DFT results

(101) surface of α-cristobalite SiO2 with 4.9 Q³ silanols/nm², cell's unreacted O-H bonds (2, held in place) around the step O-H* + Si(nPr)(OMe)3 → O-Si(nPr)(OMe)2* + MeOH, 1.6 nm² surface cell | PBEsol Born charges (remark: not checked against measurements; the product may have lower forms; rough, from few k-points) | total IR absorption intensity of these bonds' stretches in the step's product state (E-field along the surface normal): 11 km/mol
β-Si3N4(0001) with surface densities of 6.0 nm⁻² for NH2 and 6.0 nm⁻² for NH, cell's unreacted N-H bonds (22, held in place) around the step N-H* + SiMe3Cl → N-SiMe2Cl* + CH4, 1.5 nm² surface cell | PBEsol Born charges (remark: not checked against measurements; the product may have lower forms; rough, from few k-points) | total IR absorption intensity of these bonds' stretches in the step's product state (E-field along the surface normal): 200 km/mol